When CdZn<sub>2</sub>PSb [P4mm] is calculated with GGA-PBE, the density is 5.578 g/cm³, the mean NN distance is 2.659 Å, the lattice parameter along the a axis is 4.032 Å, the c lattice constant is 7.250 Å and the ⟨d<sub>NN</sub>⟩ (Cd site, 5-fold coordination) is 2.987 Å.
When ordered Sn<sub>0.75</sub>Si<sub>0.25</sub>O<sub>2</sub> [Pmmm] (Pmmm site ordering, fraction of unlike pairs = 0%) is calculated with GGA-PBE, the density is 6.168 g/cm³, the mean NN distance is 1.969 Å, the lattice parameter along the a axis is 3.121 Å, the unit-cell parameter b is 6.588 Å and the c lattice constant is 6.707 Å.
Experiment gives ThC (Fm-3m) a density of 10.65 g/cm³ (given as specific gravity) and a = 5.338 Å (NaCl type). When NaCl-type thorium(IV) carbide is calculated with r²SCAN, the density is 10.51 g/cm³, the mean NN distance is 2.681 Å, the lattice parameter along the a axis is 5.363 Å and the ⟨d<sub>NN</sub>⟩ (C site, 6-fold coordination) is 2.681 Å.
When D023 MnPd3 [I4/mmm] (spins alternating (100) planes) is calculated with GGA-PBE, the density is 10.30 g/cm³ and the mean NN distance is 2.772 Å.
As measured, LuTaO4 (phase not stated) has a density of 9.75 g/cm³. We ran GGA-PBE on M-type LuTaO4 [C2/c] and found that its density is 9.543 g/cm³, its mean NN distance is 1.966 Å, its lattice parameter along the a axis is 6.974 Å, its c lattice constant is 5.064 Å and its lattice parameter β (conventional cell) is 131.0 °.
We ran GGA-PBEsol on NaMgHI<sub>2</sub> [P2/m] and found that its density is 3.918 g/cm³, its mean NN distance is 2.635 Å, its lattice parameter along the a axis is 3.866 Å, its unit-cell parameter b is 4.077 Å, its c lattice constant is 8.125 Å and its lattice parameter β (conventional cell) is 90.39 °.
In experiments on unstrained ScN (cubic, Fm-3m), the density is 4.21 g/cm³ (theoretical density). When rock salt scandium(III) nitride [Fm-3m] (under uniaxial strain of -2.4% in the [110] direction) is calculated with GGA-PBEsol, the density is 4.467 g/cm³, the mean NN distance is 2.211 Å, the minimum distance from N to its nearest neighbors is 2.211 Å, the longest N–neighbour distance in the first coordination sphere is 2.243 Å and the mean transverse strain ε<sub>trans</sub> is 0.457 %.
We ran PBE+D3(BJ) on Bi4Nb2Te5Se [P3m1] and found that its density is 8.957 g/cm³, its mean NN distance is 2.963 Å, its lattice parameter along the a axis is 3.648 Å, its c lattice constant is 27.96 Å and its average distance from the Nb site to its first coordination shell is 2.796 Å.
We ran GGA-PBEsol on MgAl<sub>2</sub>TiO<sub>6</sub> [P4/mmm] and found that its density is 3.963 g/cm³, its mean NN distance is 1.937 Å, its lattice parameter along the a axis is 3.581 Å, its c lattice constant is 7.259 Å and its ⟨d<sub>NN</sub>⟩ (Mg site, 12-fold coordination) is 2.647 Å.
We ran GGA-PBEsol on GeSn<sub>2</sub>N<sub>4</sub> [Pm] and found that its density is 5.848 g/cm³, its mean NN distance is 1.940 Å, its lattice parameter along the a axis is 8.459 Å, its unit-cell parameter b is 3.306 Å, its c lattice constant is 8.484 Å and its lattice parameter β (conventional cell) is 118.8 °.
When ordered Si<sub>2.5</sub>Ge<sub>0.5</sub>P<sub>4</sub> [Pm] is calculated with GGA-PBE, the density is 2.645 g/cm³, the mean NN distance is 2.253 Å, the lattice parameter along the a axis is 9.604 Å, the unit-cell parameter b is 3.604 Å, the c lattice constant is 9.626 Å and the lattice parameter β (conventional cell) is 119.7 °.
When ordered Cd<sub>0.5</sub>Hg<sub>0.5</sub>Se [R3m] is calculated with GGA-PBEsol, the density is 6.829 g/cm³, the mean NN distance is 2.646 Å, the lattice parameter along the a axis is 4.331 Å, the c lattice constant is 21.15 Å and the shortest interatomic distance involving Hg is 2.656 Å.
When antiperovskite Co<sub>3</sub>SnC (ε<sub>biax</sub> = -1.2% in the (001) plane) is calculated with GGA-PBE, the density is 9.135 g/cm³, the mean NN distance is 2.064 Å, the minimum distance from Co to its nearest neighbors is 1.898 Å, the longest Co–neighbour distance in the first coordination sphere is 1.939 Å and the (001) out-of-plane strain is 0.935 %.
We ran GGA-PBE on Hf<sub>4</sub>Co<sub>7</sub>Ge<sub>6</sub> [Im-3m] and found that its density is 10.74 g/cm³, its mean NN distance is 2.513 Å, its lattice parameter along the a axis is 7.847 Å and its ⟨d<sub>NN</sub>⟩ (Hf site, 12-fold coordination) is 2.800 Å.
When Lu<sub>2</sub>MnGeTe<sub>5</sub> [P3m1] is calculated with rev-vdW-DF2, the density is 7.014 g/cm³, the mean NN distance is 2.930 Å, the lattice parameter along the a axis is 4.214 Å, the c lattice constant is 17.18 Å and the ⟨d<sub>NN</sub>⟩ (Lu site, 6-fold coordination) is 3.032 Å.
When AgLaO<sub>2</sub> [P6<sub>3</sub>/mmc] is calculated with GGA-PBEsol, the density is 6.122 g/cm³, the mean NN distance is 2.115 Å, the lattice parameter along the a axis is 3.795 Å, the c lattice constant is 12.12 Å and the ⟨d<sub>NN</sub>⟩ (La site, 6-fold coordination) is 2.416 Å.